First-principles data

Crystal & Space group & Case & Functional & Remark & Result \\
\hline
monoclinic zirconia & - & carbon–magnesium defect pair (C_O–Mg_Zr), charge +1, spin 1/2, on the O site with 3 Zr at a mean 2.09 Å, about C1 symmetry, nucleus: C with 2 O at 1.36 to 1.40 Å, 1 Mg at 2.10 Å and 1 Zr at 2.36 Å, part of the defect and with the most spin & DD-PBE0 on HSE06 geometries & this charge is never the stable one & ¹³C Fermi contact term a 68.0 MHz; b(¹³C) (where A∥ = a + 2b) 61.4 MHz; atomic spin population (Voronoi partitioning) 0.530 electrons \\
OH-terminated α-cristobalite SiO2(101) bearing 4.9 single Si–OH groups per square nanometer & - & C atom (in a molecule with no bond to the surface; bonded to 2 H, O and C; one of 2 alike) of intact adsorbed SiHMe(OEt)2, coverage 0.61 per nm² & r²SCAN on r²SCAN+rVV10 geometries & - & Bader effective charge of carbon in the ground state 0.47 e; QTAIM charge of C in the presence of the core hole, including the hole's charge -0.58 e; increase in the adsorbate's Bader electron population with the core hole (an overestimate of the charge transfer) 0.05 \\
surface SiH3N(CH3)2 splitting into N(CH3)2 and SiH3, all adsorbed, on Co/Si-terminated CoSi(100) precovered with 2.6 acac per nm² & - & 1.56 nm² cell, acac: acetylacetonate & harmonic transition-state theory on r²SCAN+rVV10//rev-vdW-DF2 & the same calculation in rev-vdW-DF2 missed its lab check on clean surfaces' barriers; it may split as it lands; the energy of spin polarization is rev-vdW-DF2's; only an estimate, as no saddle converged; the slab's lower magnetic state isn't used; may be too fast, as any rise to the separated fragments isn't counted & log10 k_f(200 °C) in s⁻¹ -4.9; log10 k_f(300 °C) in s⁻¹ -2.3; log10 k_f(400 °C) in s⁻¹ -0.5 \\
a-GeSe & - & one H2O molecule, at one cell's bottleneck, in a ring of 8 Ge and 6 Se atoms, centred 2.29 Å from the nearest atom of the undisturbed glass, closest contact O to Ge 2.09 Å & r²SCAN on r²SCAN+rVV10 geometries & not checked against measurements; a learned potential made the glass; a lower path may be missing & E_TS − E_gas for permeation (TS: highest point of the easiest path through the glass, gas: free-gas reference state) 0.72 eV; overall diffusion barrier along the optimal minimum-energy path (MEP) through the glass, referenced to the lowest-energy site 1.06 eV \\
the reaction Si3H8* → SiH3SiH2SiH2* + H* on Ru/Si-terminated CsCl-type RuSi(110) precovered with 14.4 Si per nm² & - & 0.97 nm² cell & harmonic transition-state theory on optB88-vdW//rev-vdW-DF2 & the same calculation in rev-vdW-DF2 missed its lab check on clean surfaces' barriers & log10 k_f(200 °C) in s⁻¹ 4.8; log10 k_f(300 °C) in s⁻¹ 6.1; log10 k_f(400 °C) in s⁻¹ 7.0; log10 of the probability of reaction per surface impingement from the gas at 300 °C -5.3 \\
tetragonal strontium titanate & I4/mcm, tetragonal & substitutional chromium impurity at the titanium site, charge -1, spin 3/2, about C1 symmetry, nucleus: Cr with 6 O at 1.97 to 1.99 Å, part of the defect and with the most spin & r²SCAN on HSE06 geometries & some of the distortion may be the host's own; its structure isn't quite that of the measured centre & atomic spin population (Voronoi partitioning) 2.657 electrons \\
4H-SiC & P63mc & interstitial Ir, 4H polytype, charge 0, spin 1/2, about C1 symmetry, nucleus: Si with 3 C at 1.81 to 2.03 Å and 1 Ir at 2.14 Å, 2.87 Å from the atom with the most spin & hybrid DFT (HSE06) & the isotropic part lacks core polarization & smallest-magnitude principal value of the ²⁹Si hyperfine tensor -63.6 MHz; intermediate-magnitude principal value of the ²⁹Si hyperfine tensor -65.2 MHz; ²⁹Si HF tensor principal value A_ii (largest in magnitude) -76.6 MHz \\
excess nitrogen atom in a-Ta50N32O18 & - & mean over cells, without zero-point energy & PBEsol on rescaled r²SCAN geometries & not checked against measurements; a site's energy may be too low, if the glass itself settled; a most stable site has a host atom moved to another place, and a lower one may have been missed; a cell of the glass isn't fully settled; a learned potential made the glass & ΔE_sol per atom from N2(g) at the lowest-energy site -2.35 eV \\
RhSi (rhodium silicide) & Pnma, orthorhombic & Cr_i migration, axes b < a < c & DFT (r2SCAN) & not checked against measurements & energy barrier for migration parallel to [010] 0.76 eV; E_m in the (100) plane 0.93 eV; barrier to long-range 3D migration 1.47 eV; transition-state solution energy of Cr, highest saddle, vs. elemental bulk Cr 4.02 eV \\
solid Ca(C13H25N2)2 (C13H25N2 has SMILES CC(=CC(C)=NC(C)(C)C)[N-]C(C)(C)C) & - & molecular crystal, space group P21/c, 4 formula units per primitive cell, hypothetical packing copied from the Sr analogue & r²SCAN+rVV10//rev-vdW-DF2 & the same calculation in rev-vdW-DF2 missed its lab check on differences between like compounds & static sublimation energy without vibrational contributions 151.5 kJ mol⁻¹; enthalpy of sublimation at 298 K, estimated as the static sublimation energy minus 2RT 146.6 kJ mol⁻¹ \\
wurtzite GaN & P63mc & Sb on Ga's site, charge +1, 1 unpaired electron, no free-carrier scattering, averaged over directions & r²SCAN + T-matrix and Boltzmann transport & this method missed its lab check on dopants that give free carriers; the defect's scattering is probably a little low; leaves out scattering by the defect's spin or reorientation; rough, as it's largely extrapolated to long waves & κ_L at 300 K with 1 × 10²¹ defects/cm³ 14.4 W/m·K \\
HfSiO4 & I41/amd & La on Hf's site next to Si on Hf's site, charge -2, spin 1/2, about C1 symmetry, nucleus: Si with 3 O at 1.71 to 1.77 Å, part of the defect and with the most spin & PBEsol on HSE06 geometries & the isotropic part lacks core polarization & Si-29 contact hyperfine constant -2349 MHz; b(²⁹Si) (A∥ = a + 2b) -45.4 MHz \\